crystal & symmetry & method & hole effective mass (harmonic mean over directions) [m0] \\
\hline
SnMgSeTe & P3m1 & PBE & 0.215 \\